iridium (Ir) [Fm-3m], vacancy-trapped sulfur, vacancies in equilibrium, under 1 bar of S2, if no compound forms / r2SCAN+rVV10 on rescaled r2SCAN geometries (remark: not checked against measurements) / log10 of the solubility in S atoms per host atom (100 °C): -27.9 / log10 of the solubility in S atoms per host atom (400 °C): -17.2 / log10 of the solubility in S atoms per host atom (800 °C): -12.1
CuAl2 [I4/mcm], interstitial S, under 1 bar of S2, if no compound forms / r²SCAN (remark: not checked against measurements) / log10 of the solubility in S atoms per host atom (100 °C): -3.0 / log10 of the solubility in S atoms per host atom (400 °C): -4.1 / log10 of the solubility in S atoms per host atom (800 °C): -4.5
palladium (Pd) [Fm-3m], vacancy-trapped sulfur, vacancies in equilibrium, under 1 bar each of H2S and H2, if no compound forms / PBEsol on rescaled r2SCAN geometries (remark: not checked against measurements; run without spin, though r2SCAN would give the crystal moments; beyond the dilute limit, so only a formal value) / log10 of the solubility in S atoms per host atom (400 °C): -1.7 / log10 of the solubility in S atoms per host atom (800 °C): -1.4
nickel monoaluminide (NiAl) [Pm-3m], S at an interstitial site, under 1 bar of S2, if no compound forms / r2SCAN+rVV10 on rescaled r2SCAN geometries (remark: not checked against measurements) / log10 of the solubility in S atoms per host atom (100 °C): -51.9 / log10 of the solubility in S atoms per host atom (400 °C): -30.5 / log10 of the solubility in S atoms per host atom (800 °C): -20.6